Calculated properties

[r2SCAN meta-GGA] SrAg2Zn (Cmcm): density of states at the Fermi level = 0.37 per eV per atom
[r2SCAN meta-GGA] Sc2AlGe2 (C2/m): absorptive part ε_2 of the interband dielectric function averaged from 800 to 2500 nm = 34
[r²SCAN+rVV10] Ba2IrSi (R3m): shear modulus of elasticity = 6.3 GPa, elastic modulus (E) = 17.5 GPa, Poisson's ratio ν = 0.39, density = 5.96 g cm⁻³, B = 23.1 GPa, elastic anisotropy index Aᵁ = 31
[r2SCAN meta-GGA] Cr2Pd4Pt3 (C2/m): EFG tensor eigenvalue V_zz for Cr = 0.43 ×10²¹ V/m², EFG asymmetry (Cr) = 0.76, abs(C_Q) for Cr = 1.57 MHz, highest NQR transition frequency for Cr = 0.855 MHz
[r²SCAN+rVV10] Rb2Li2CeS4 (C2/m): hole mass along the a-axis = 1.1 m₀, m_h* along b = 2.8 m₀, out-of-plane hole effective mass (⊥ ab) = 22 m₀
[r2SCAN meta-GGA] MoFe4Pt5 (P4/mmm): ⟨q_Bader⟩(Mo) = 0.88 e, ⟨q_Bader⟩(Fe) = 0.76 e, ⟨q_Bader⟩(Pt) = -0.78 e
[r²SCAN with spin–orbit coupling] C14H9ClN2O2 (P21): spin splitting of the valence band = 0.00 meV, spin-splitting energy ΔE (CB) = 0.00 meV
[r2SCAN meta-GGA] Ag3In (Pmmn): first-neighbor distance r(Ag–Ag) = 2.93 Å, NN Ag–In separation = 2.94 Å
[HSE06 hybrid DFT] Ca2H2(CN2) (P-3m1): calculated E_g (direct) = 4.93 eV, calculated band gap with SOC = 4.03 eV
[r²SCAN+rVV10] KAsP2S6 (P21): electron effective mass m* = 2.50 m₀
[r2SCAN meta-GGA] CuGaCrSe4 (P4122): occupied Cr 3d band center relative to the Fermi level = -1.98 eV, Se 4p orbital occupancy per atom = 4.5, occupied Se 4p band center relative to the Fermi level = -2.78 eV
[r2SCAN meta-GGA] rock-salt zinc(II) selenide: compression modulus = 82 GPa; vs expt.: ZnSe (F-43m): bulk modulus 62.5 GPa
[HSE06 hybrid DFT] Mg3InGaO6 (R3m): calculated bandgap energy = 3.79 eV
[r2SCAN meta-GGA] AuGeP2 (I-42d): spectral position of the reflectivity minimum = 430 nm, R at the reflectance dip = 31 %
[r2SCAN meta-GGA] Ni5Pt6Al (C2/m): NN Ni–Pt separation = 2.61 Å, NN Pt–Al separation = 2.62 Å
[r2SCAN meta-GGA] ZrRuSb (F-43m): E_f = -0.66 eV/atom